Calculated properties

[r2SCAN ΔSCF on r2SCAN+rVV10 geometries] HfO2 (amorphous, bare surface), F atom (bonded to Hf of the surface) of reacted HF (split into F (on Hf) and H (on O)), surface concentration Γ = 0.84 nm⁻² (remark: its lab check passed, but had no case like this; one small patch, and a learned potential made the glass; other products may be lower): F 1s core ionization energy (relative to the vacuum level of the surface with no adsorbate, calibrated using one experimental peak) = 689.63 eV
[PBEsol ΔSCF on r2SCAN+rVV10 geometries] Si(100)-(2×1), with one NH2 and one H on each dimer, and every NH2 on the same side of the row, F atom (bonded to Cl; accepting an H bond from N; one of 3 alike) of intact adsorbed ClF3, coverage 0.85 per nm² (remark: at best metastable, as a reacted form is lower; less sure, as electrons probably drifted into a level that the hole pulls down): F 1s core ionization energy (relative to the vacuum level of the surface with no adsorbate, calibrated using one experimental peak) = 688.24 eV